First-principles data

CdK$_2$GeO$_4$ in #82 by BLYP+U (remark: doubtful: it relaxed to a cell whose proportions differ from the given one's by over 8%) => atomic volume 18.5 Å^3/atom